| formula | space group | case | functional | remark | largest host-atom relaxation distance [Å] |
|---|---|---|---|---|---|
| NiPt4Ca2Ge3 | P-4m2 | neutral hydrogen interstitial, 30-atom supercell | r²SCAN | - | 0.273 |
| GaHf3N2 | P6_3/mmc | neutral carbon interstitial, 48-atom supercell | r²SCAN | - | 0.103 |
| SnV2Ti | P4_2/mmc | neutral titanium monovacancy, 32-atom supercell | r²SCAN | - | 0.262 |
| Ga4BAs5 | I-4 | neutral boron self-interstitial, 40-atom supercell | r²SCAN | - | 0.766 |
| K2Cd2STe2 | C2/m | neutral O interstitial, 28-atom cell | HSE06 | - | 1.434 |
| InZr4SiC2 | P-6m2 | neutral carbon self-interstitial, 32-atom supercell | r²SCAN | - | 0.061 |
| Zn4Pt5Zr | P4/mmm | neutral platinum self-interstitial, 40-atom supercell | r²SCAN | - | 1.085 |
| Zn6MgO7 | R3 | neutral hydrogen interstitial, 28-atom supercell | r²SCAN | - | 0.290 |
| Al3MoNb2N6 | P3m1 | neutral nitrogen monovacancy (next to 1 Mo and 3 Nb), 48-atom supercell | r²SCAN | doubtful: the cells may differ in a second way, such as a distortion that only some of them made, so their differences needn't come from the stated change | 0.550 |
| Sc4Ru2GaSn | R-3m | neutral Sn vacancy, 32-atom cell | r²SCAN | - | 0.214 |
| SrMg6Al2 | P4/mmm | neutral B interstitial, 72-atom cell | r²SCAN | - | 0.268 |
| AlHf2N | R-3m | neutral aluminum self-interstitial, 28-atom supercell | r²SCAN | - | 0.577 |
| LaY2In6 | P6/mmm | neutral Y interstitial, 27-atom cell | r²SCAN | - | 1.199 |
| Ni2SrTeO6 | R3 | neutral copper interstitial, 40-atom supercell | r²SCAN | - | 0.298 |
| InPtF6 | P-1 | neutral lithium interstitial, 32-atom supercell | GGA-PBEsol | - | 0.566 |
| Hf4Ir3Zn | I4/mmm | neutral B interstitial, 32-atom cell | r²SCAN | - | 0.397 |